{"formula": "RbHg2GaF8 (rubidium mercury gallium fluoride)", "sg": "P-1", "xc": "r2SCAN", "formation energy [eV/atom]": -2.3}